Calculated properties

- orthorhombic TiAlSi (space group Cmcm, no. 63): r2SCAN meta-GGA mass density 3.82 g cm⁻³, energy above the lowest-energy combination of other phases 56 meV/atom, DOS(E_F) 0.37 per eV per atom
- Ta9Nb4O10 (space group P4/mmm): r2SCAN meta-GGA mass density 11.93 g cm⁻³, energy above the lowest-energy combination of other phases 43 meV/atom, atomisation energy per atom 7.34 eV atom⁻¹, DOS(E_F) 0.44 per eV per atom
- hexagonal Sc₃NiAl₃Ge₂ (space group P6̄2m, no. 189): r2SCAN meta-GGA mass density 4.59 g cm⁻³, energy above the lowest-energy combination of other phases -40 meV/atom, DOS(E_F) 0.44 per eV per atom
- monoclinic Fe₂CoNi₃Pt₃ (space group C2, no. 5): r2SCAN meta-GGA mass density 13.56 g cm⁻³, energy above the lowest-energy combination of other phases 61 meV/atom, atomisation energy per atom 5.19 eV atom⁻¹, DOS(E_F) 0.73 per eV per atom